Computed values

Q: What does DFT-HSE06 give for LiBSnO₄ (space group #82)?
A: The E_form is -2.07 eV atom⁻¹.

Task: estimate the DFT-PBEsol result for Rh₂RuTi (space group #123) (constrained to the TiRuNi₂ lattice).
Answer: e-ph resistivity at 300 K (I ∥ ab) 11.45 μΩ cm, c-axis ρ_e-ph at 300 K 10.14 μΩ cm, λ 0.584 and electron mean free path at 300 K 6.012 nm

Q: What does DFT-PBEsol give for Ni₃Co₂Ti₃ (space group #189)?
A: The E_form is -0.35 eV atom⁻¹.

Q: What does vdW-DF3-opt2 give for BiCa₂SbO₆ (space group #146)?
A: The m_e* is 0.72 m0.

Task: estimate the PBEsol+U result for Sn₂Zn₃S₃Se₂ (space group #160) (at p = 2 GPa).
Answer: calculated VBM–CBM gap 0.00 eV

Q: What does DFT-PBEsol give for dolomite-type MgSrC₂O₆ (remark: doubtful)?
A: The hole effective mass m_h* harmonically averaged over directions is 3.615 m0.

Task: estimate the DFT-PBEsol result for PdNiVTi₅ (space group #25) ((100)-plane biaxial strain: +1.5%) (remark: without LO-TO splitting).
Answer: top zone-centre optical mode 316 cm⁻¹

Q: What does DFT-PBEsol give for NaScSe2 (space group R-3m) (remark: without LO-TO splitting)?
A: The top zone-centre optical mode is 283 cm⁻¹.

Q: What does DFT-PBEsol give for A15 IrTi₃ ((001)-plane biaxial strain: +3.6%)?
A: The mean density of states in a window of roughly ±0.2 eV centred on E_F is 1.155 states/eV per atom, the strain energy E_s is 12.32 meV/atom and the mean biaxial stress (tension positive) is 4.371 GPa.

Task: estimate the r2SCAN+rVV10 result for Ge2GaSbSe5 (space group R3m) (remark: without LO-TO splitting).
Answer: top zone-centre optical mode 241 cm⁻¹

Q: What does DFT-PBEsol give for RuCuCaSi₂ (space group #119)?
A: The E_form is -0.54 eV atom⁻¹.

Task: estimate the r2SCAN+rVV10 result for Bi₂SnTe₄ (space group #166).
Answer: frequency of the lowest Γ-point optical mode (negative values denote imaginary frequencies) 28.78 cm⁻¹

Q: What does DFT-HSE06 give for MgV2Rh3 (space group P4/mmm)?
A: The elastic stiffness c33 is 230.0 GPa, the elastic stiffness c44 is 68.26 GPa, the Voigt-Reuss-Hill Poisson ratio ν_VRH is 0.344, the longitudinal sound speed in the polycrystalline material is 5.234 km/s, the transverse sound velocity v_t of the polycrystalline aggregate is 2.550 km/s and the θ_D from the mean sound velocity is 354.9 K.

Q: What does DFT-r2SCAN give for TiGeO4 (space group I-4m2)?
A: The frequency of the lowest Γ-point optical mode (negative values denote imaginary frequencies) is 197.9 cm⁻¹.

Task: estimate the DFT-PBEsol result for GaTi₆As₂ (space group #189) (remark: without LO-TO splitting).
Answer: top zone-centre optical mode 343 cm⁻¹

Q: What does PET-MAD-S 1.6 (machine-learned potential) give for In₇P₅Sb₂ (space group #160) (remark: without LO-TO splitting)?
A: The top zone-centre optical mode is 328 cm⁻¹.

Q: What does DFT-HSE06 give for AlNb₂Sb₃ (space group #115)?
A: The calculated VBM–CBM gap is 0.00 eV.

Task: estimate the DFT-PBEsol result for infinite-layer SrCuO2 (space group P4/mmm) (-0.8% biaxial strain in the (001) plane).
Answer: volume per atom 12.9 Å^3/atom

Task: estimate the DFT-r2SCAN result for MgAlAsO (space group Pca21).
Answer: average electronic part of the relative permittivity 6.342 and direction-averaged n(0) 2.518

Q: What does WC give for MgSiP2O8 (space group C2/m)?
A: The hole effective mass m_h* harmonically averaged over directions is 1.711 m0.

Q: What does DFT-PBEsol give for BiLi₂Rb₄Sb (space group #38) (uniaxially strained by +1.5% along [001]) (remark: without LO-TO splitting)?
A: The top zone-centre optical mode is 416 cm⁻¹.

Task: estimate the PET-OMat-S+D3(BJ) (machine-learned potential) result for Zn₃MgTe₄ (space group #215).
Answer: isotropic average of the lattice thermal conductivity tensor at 300 K 10.69 W m⁻¹ K⁻¹ and mean phonon thermal conductivity κ_ph at 300 K, excluding phonon-isotope scattering 11.04 W m⁻¹ K⁻¹

Q: What does SG4 give for Cu₄Zn₅ (space group #139)?
A: The volume per atom is 12.6 Å^3/atom.

Task: estimate the DFT-HSE06 result for MgMn2Au3 (space group P4/mmm) (remark: not the ground state; without LO-TO splitting).
Answer: top zone-centre optical mode 241 cm⁻¹

Task: estimate the PET-OMat-S (machine-learned potential) result for dihafnium nitride (space group #164).
Answer: volume per atom 15.6 Å^3/atom

Task: estimate the r2SCAN+rVV10 result for CdCuAgSiTe₄ (space group #82).
Answer: volume per atom 29.2 Å^3/atom

Q: What does rev-vdW-DF2 give for sodium lutetium sulfide (space group #166) ((0001)-plane biaxial strain: -1.5%)?
A: The strain energy E_s is 4.480 meV/atom and the mean biaxial stress (tension positive) is -1.911 GPa.

Q: What does PET-MAD-S 1.6 (machine-learned potential) give for Cs₅F₄Cl (space group #12) (remark: without LO-TO splitting)?
A: The top zone-centre optical mode is 204 cm⁻¹.

Q: What does DFT-HSE06 give for In3Al4P7 (space group R3m)?
A: The frequency of the lowest Γ-point optical mode (negative values denote imaginary frequencies) is 39.53 cm⁻¹.

Task: estimate the MS-B86bl result for AlCo₂La₂ (space group #71).
Answer: E_form -0.18 eV atom⁻¹

Task: estimate the DFT-r2SCAN result for NbBiSr₂O₆ (space group #148) (remark: without LO-TO splitting).
Answer: top zone-centre optical mode 745 cm⁻¹

Task: estimate the DFT-HSE06 result for PbZnGeO₄ (space group #26).
Answer: frequency of the lowest Γ-point optical mode (negative values denote imaginary frequencies) 32.76 cm⁻¹